Calculated properties

We ran DFT-PBEsol on ordered Zr0.5Ti0.5Si2 in F222 and found that its density of states within about 0.2 eV of the Fermi level is 0.365 states/eV per atom.